First-principles data

Within r²SCAN, an In atom (bonded to 5 O; to 6 O without the defect; 2.57 Å from the defect) at interstitial H (charge -1; as a hydroxyl; nearest metals Zn at 2.2 Å, In at 2.4 Å, Zn at 2.5 Å, In at 2.6 Å and Zn at 2.6 Å) in amorphous In-Zn mixed oxide with a molar In-to-Zn ratio of 1:3 (remark: such values missed their lab check, which had only other elements; a learned potential made the glass; it may ionize in a larger cell; metals trap two of the electrons, and in HSE06 such forms are almost never as stable as charge +1; includes a lasting rearrangement of the glass) is found to have a ¹¹⁵In NMR quadrupolar coupling parameter C_Q of -167 MHz and a quadrupole asymmetry parameter η of 0.79.
the gas-phase dissociation MoCpBr → MoBr + Cp was studied in r2SCAN-D4//ωB97X-D3(BJ) (remark: not checked against measurements), where its bond dissociation energy at 0 K equals 3.55 eV.
In experiments on Al2Cu (I4/mcm), the formation enthalpy is -9.75 kcal/mol (298 K). Within RPBE on r2SCAN geometries, Al2Cu in I4/mcm, no. 140 is found to have a formation enthalpy of -0.15 eV per atom.
Pca2₁ ZrO2 with Y on 6.25% and Ta on 6.25% of the cation sites ((001) film, -2% biaxial strain, Zr28Y2Ta2O64 SQS cell, homogeneous polarization switching with polar and spacer layers interchanged) was studied in GGA-PBEsol (remark: the same calculation in r2SCAN+rVV10 missed its lab check; real films switch at far lower fields), where its theoretical intrinsic coercivity from the steepest slope of the polarization-reversal path, forward equals 9.6 MV/cm and its intrinsic coercive field from the maximum slope of the switching path, backward equals 10.1 MV/cm.
the reaction Ti(NH)Br3* + H* → Ti(NH)Br2* + HBr* on the N/Ti-terminated TiN(100) surface was studied in harmonic transition-state theory on optB88-vdW//rev-vdW-DF2 (remark: the same calculation in rev-vdW-DF2 missed its lab check on barriers; freeing the products takes more than this barrier; a reactant or product has no intact minimum), where its log10 of the forward rate coefficient in s⁻¹ per surface site at 200 °C, for unit coverages of the reactants equals -6.3, its log10 of the forward rate coefficient in s⁻¹ per surface site at 300 °C, for unit coverages of the reactants equals -2.8 and its log10 of the forward rate coefficient in s⁻¹ per surface site at 400 °C, for unit coverages of the reactants equals -0.3.
Within HSE06-D3(BJ)//r2SCAN+rVV10, the reaction Hf* + 4 F* + 3 Sn(acac)2(g) → Hf vacancy + HfF(acac)3(g) + 3 SnF(acac)(g) at a top Hf atom (originally bonded to 6 F) on glassy HfF4 (1.39 nm^2 surface supercell) (remark: r2SCAN+rVV10 missed its lab check on which materials etch; one site of one small amorphous model) is found to have a total reaction energy per atom removed of 1.80 eV.
Within B2GP-PLYP-D3(BJ)//ωB97X-D3(BJ), the gas-phase dissociative ionization e⁻ + ZnMePh → ZnPh + CH3⁺ + 2 e⁻ (remark: not checked against measurements) is found to have an Eth (thermochemical, 0 K) of 12.85 eV.
Within LAK on r2SCAN geometries, an O atom (bonded to 2 In and 2 Zn at 2.01 to 2.21 Å) in amorphous indium gallium zinc oxide with an atomic ratio of In:Ga:Zn = 3:1:1 (melt-quench model no. 2, without defects) (remark: such values missed their lab check; a learned potential made the glass) is found to have a ¹⁷O C_Q of -2.31 MHz.
Within CCSD(T)//ωB97X-D3(BJ), the gas-phase oxygen atom transfer (OAT) reaction of WO2Cl2 with CO forming WOCl2 and CO2 (remark: the same calculation in ωB97M-V missed its lab check on transition metals' reaction enthalpies; strong spin-orbit coupling is left out) is found to have a ΔH_rxn at 298 K of 160.8 kJ mol⁻¹.
gaseous NFCl (name: chlorofluoronitrogen) was studied in binary-encounter-Bethe (BEB) theory on Hartree-Fock orbitals with an ωB97M-V threshold (remark: not checked against measurements), where its σ_max (total electron-impact ionization) equals 5.29 Å² and its position of the maximum in the electron ionisation cross-section equals 92 eV.
gaseous SiCpH3 (name: (cyclopentadienyl)silane) was studied in binary-encounter-Bethe (BEB) theory on Hartree-Fock orbitals with an ωB97M-V threshold (remark: not checked against measurements), where its σ_max (total electron-impact ionization) equals 15.0 Å² and its position of the maximum in the electron ionisation cross-section equals 70 eV.
An O atom (bonded to 1 In and 3 Zn; 3.93 Å from the defect) at an O vacancy holding two H (charge 0; as two H on metals; the missing O was bonded to 3 In and 1 Zn; nearest metals Zn at 1.9 Å, In at 2.1 Å, In at 2.2 Å, In at 2.7 Å and Zn at 3.2 Å) in amorphous In-Zn mixed oxide with a molar In-to-Zn ratio of 1:1 was studied in r²SCAN (remark: not checked against measurements; a learned potential made the glass; with the core hole its sign may differ), where its O 1s BE shift (initial state only) vs. mean O BE of the defect-free film equals -0.33 eV and its change in the atom's initial-state O 1s binding energy on introducing the defect equals 0.07 eV.
Within transition-state theory with Eckart tunneling on ωB97M-V//ωB97X-D3(BJ), the gas-phase ligand exchange Cu(Me-amd) + AlH3 → CuH + AlH2(Me-amd) (Me-amd: N,N'-dimethylacetamidinate) (remark: not checked against measurements; in ωB97M-V at 300 °C it's limited by collisions, so only an upper bound; overstated, as the saddle lies below the reactants; the pair may be trapped as a complex) is found to have a log10 k at 100 °C (high-pressure limit, k in cm³ molecule⁻¹ s⁻¹) of -9.4, a log10 k at 200 °C (high-pressure limit, k in cm³ molecule⁻¹ s⁻¹) of -9.3, a log10 k at 300 °C (high-pressure limit, k in cm³ molecule⁻¹ s⁻¹) of -9.3 and a log10 k at 400 °C (high-pressure limit, k in cm³ molecule⁻¹ s⁻¹) of -9.2.
an O vacancy in amorphous In-Ga-Zn oxide (In:Ga:Zn = 3:2:1) (mean over O sites bonded to 1 In + 2 Ga + 1 Zn) was studied in r²SCAN (remark: a learned potential made the glass; not checked against measurements), where its energy relative to the mean O site, charge state +2 equals 0.03 eV.
the gas-phase reaction SiF(CH3)3 → SiF(CH2)(CH3) + CH4 was studied in optB88-vdW//PBE0-D3(BJ) (remark: not checked against measurements), where its enthalpy of reaction at 298 K equals 221.1 kJ mol⁻¹.
TiI4 adsorbed on Si-terminated C49-TiSi2(021) (axes a < c < b) was studied in optB88-vdW//rev-vdW-DF2 (remark: the same calculation in rev-vdW-DF2 missed its lab check; the surface itself rearranges), where its adsorption energy E_ads (negative = bound) equals -1.94 eV and its formation energy E_f with respect to solid titanium and gaseous HI and H2 equals -6.68 eV.
a 5-atom Au cluster on Cu(100) (lowest heaped or upright form) was studied in r2SCAN+rVV10, where its shortest Au-Au distance in the cluster equals 2.69 Å, its shortest distance to a surface Cu atom equals 2.48 Å, its net Bader charge of the cluster equals -1.26 e, its Σm_Hirshfeld over the cluster atoms (spin only) equals 0.0 μB and its E_adh (vs. isolated cluster at its as-adsorbed geometry, positive if bound) equals 10.94 eV.
Hydrogen in an interstitial position (H_i) in cubic AlAs (charge +1, Cs but nearly C3v symmetry, local vibrational mode: the highest of 6, mainly a stretch of As-H) was studied in r²SCAN (remark: rough, as the stretch pulls hard on its neighbours), where its harmonic wavenumber ν̃ equals 2139 cm^-1, its ω_harm (64-site cell, 1 k-point) equals 2096 cm^-1 and its ω_harm (defect H → D) equals 1519 cm^-1.
The nearest metal to an H on metal at interstitial H (charge -1) in a-InGaZnO4 obtained at a quenching rate of 3 K ps⁻¹ was studied in r2SCAN ΔSCF (remark: not checked against measurements; a learned potential made the glass; most sites include a lasting rearrangement of the glass; most sites probably have a lower form), where its 1-sigma scatter of the In 3d core-electron binding energy shift (ΔCEBE) across 7 sites where the atom concerned is indium equals 0.32 eV and its 1-sigma scatter of the Zn 2p core-electron binding energy shift (ΔCEBE) across 15 sites where the atom concerned is zinc equals 0.21 eV.
Within r2SCAN + Landauer transport, the Σ59 (553)[1-10] symmetric tilt grain boundary in fluorite NiSi2 (remark: this method missed its lab check on pure metals' clean boundaries) is found to have an AR of 3.49 fΩ m², a mean electron reflectance of 66.4 % and a conductance per area from the Landauer formula of 0.1904 ×10¹⁵ S/m².
An O atom (bonded to 1 In and 3 Zn at 1.99 to 2.20 Å) (the lower in coupling of 2 such) in amorphous In-Zn mixed oxide with a molar In-to-Zn ratio of 1:2 (melt-quench model no. 1, without defects) was studied in HSE06 on r2SCAN geometries (remark: such values missed their lab check; a learned potential made the glass), where its ¹⁷O C_Q equals 2.51 MHz.
Within r2SCAN+rVV10, the reaction Mo(C6H6)2 → C12H11Mo* + H* (by C-H scission) at a full inhibitor layer of acetic acid (bound by AcOH → C2H3O* + O* + ½ H2; 3.9 per nm²), less one molecule per cell, on clean Mo(110) (simulation cell cross-section 1.54 nm²) (remark: a spectator ligand has slipped on or left its metal; an unconfirmed saddle; the inhibitors move aside, over an unknown barrier) is found to have a C–H distance of the forming or breaking bond in the activated complex of 1.42 Å, a H–Mo distance of the forming or breaking bond in the activated complex of 1.85 Å and a C–Mo distance of the forming or breaking bond in the activated complex of 2.31 Å.
the gas-phase reaction V(NMe2)4 + NH3 → V(NH2)(NMe2)3 + HNMe2 was studied in ωB97M-V//PBE0-D3(BJ) (remark: not checked against measurements; the barrier from the reactants' complex may be much higher), where its apparent enthalpy barrier of the single step at 298 K, relative to infinitely separated reactants equals 71.7 kJ mol⁻¹, its apparent Gibbs free energy barrier of the single step at 298 K and 1 bar, relative to infinitely separated reactants equals 121 kJ mol⁻¹, its apparent Gibbs free energy barrier of the single step at 500 K and 1 bar, relative to infinitely separated reactants equals 153 kJ mol⁻¹ and its apparent Gibbs free energy barrier of the single step at 700 K and 1 bar, relative to infinitely separated reactants equals 184 kJ mol⁻¹.
Within PBEsol + Boltzmann transport with a constant mean free path, rock-salt TiC in Fm-3m (r2SCAN structure) (remark: the same calculation in r2SCAN missed its lab check; the mean Hall coefficient's sign depends on the scattering that is assumed) is found to have a weak-field ordinary Hall coefficient at 295 K of -4.77 ×10⁻¹⁰ m³/C.
the gas-phase dissociative ionization e⁻ + PbF2 → PbF⁺ + F + 2 e⁻ was studied in ωB97M-V//ωB97X-D3(BJ) (remark: not checked against measurements), where its Eth (thermochemical, 0 K) equals 11.94 eV.
Within transition-state theory on r2SCAN+rVV10, the reaction SiH4(g) + H* → SiH3* + H2(g) (exchange with a surface group; the molecule's H atom bonds to the surface group's H atom, and the rest of the molecule stays on the surface) at a surface P atom on H-covered GaP(001)-2×2 (one H on each dimer, 1.18 nm² cell) (remark: not checked against measurements) is found to have a lg(r/s⁻¹) per free surface site, gas → TS, 1 Torr, 400 °C of -5.8, a lg(r/s⁻¹) per free surface site, gas → TS, 1 Torr, 550 °C of -4.1, a lg(r/s⁻¹) per free surface site, gas → TS, 1 Torr, 700 °C of -2.9 and a log10(k/s⁻¹) from the adsorbed state at 400 °C of 1.5.
Within PBEsol ΔSCF on r2SCAN+rVV10 geometries, a C atom (in C3H8ClOSi; bonded to 3 H and C) of the adsorbed product of the step O-Si(nPr)Cl2* + H2O → O-Si(nPr)Cl(OH)* + HCl (earlier: Si(nPr)Cl3 binds at O-H and loses Cl as HCl) on amorphous SiO2 with a surface OH density of 4.1 nm⁻² (surface coverage 0.69 nm⁻²) (remark: not checked against measurements; one small patch, and a learned potential made the glass; the surface is metastable, as it has a lower form; the product may have lower forms) is found to have a core-level C 1s binding-energy shift (relative to C bonded to 3 H and C in gaseous Si(nPr)Cl3) of -0.70 eV.
the reaction Rh(cod)* → Rh(cyclo[CH2CH2CHCHCH2CHCHCH])* + H* on Rh(111) precovered with 4.0 N per nm² (1.01 nm² cell, cod: 1,5-cyclooctadiene) was studied in harmonic transition-state theory on optB88-vdW//rev-vdW-DF2 (remark: the same calculation in rev-vdW-DF2 missed its lab check on clean surfaces' barriers; the barrier may be too low, as DFT didn't follow the whole path), where its log10 of the forward rate constant in s⁻¹ at 200 °C equals 2.0, its log10 of the forward rate constant in s⁻¹ at 300 °C equals 4.0, its log10 of the forward rate constant in s⁻¹ at 400 °C equals 5.4 and its lg(k_rev/s⁻¹) at 300 °C, site-normalised, unit coverages equals 8.3.
Within r²SCAN, a free-standing 0.48 nm diameter [100] nanowire of AlIr in Pm-3m, no. 221 (wire stoichiometry Al2Ir2, 4 atoms in the 1D unit cell) (remark: magnetic here, unlike the bulk, perhaps spuriously) is found to have a max. site magnetic moment of 0.47 μB, an algebraically smallest magnetic moment on any atom (largest moment defined as positive) of -0.02 μB and a summed site magnetic moments Σm_i per 4-atom cell of 0.90 μB.
The reaction OH* + Hhfac → hfac* + H2O (Hhfac = hexafluoroacetylacetone (enol)) on OH-terminated amorphous HfO2 (6.7 OH nm⁻²) (simulation cell cross-section 1.19 nm²) was studied in HSE06-D3(BJ)//r2SCAN+rVV10 (remark: not checked against measurements; one patch of a glass that a learned potential made; other bonds change too), where its E(adsorbed products) − E(separated reactants) equals -2.06 eV, its reaction energy between isolated reactants and isolated products equals -0.21 eV and its desorption energy of the gaseous by-product equals 1.85 eV.
the gas-phase reaction TiI4 + H2S → TiI3(SH) + HI was studied in r2SCAN-D4//PBE0-D3(BJ) (remark: not checked against measurements; the barrier from the reactants' complex may be much higher), where its apparent enthalpy barrier of the single step at 298 K, relative to infinitely separated reactants equals 68.9 kJ mol⁻¹.
The reaction benzotriazole → C6H4N3* + H* (by N-H scission, opening one of the surface's Si-N bonds) on amorphous Si3N4 surface with 4.3 NH2 nm⁻² and 4.3 NH nm⁻² (simulation cell cross-section 1.16 nm²) was studied in optB88-vdW//r2SCAN+rVV10 (remark: r2SCAN+rVV10 missed its lab check on barriers; its edge-sharing tetrahedra may be unusually reactive; one patch of a glass that a learned potential made; the slab has a lower form), where its activation energy Ea referenced to the adsorbed state equals 0.50 eV and its ΔETS (vs. separated reactants) equals -0.70 eV.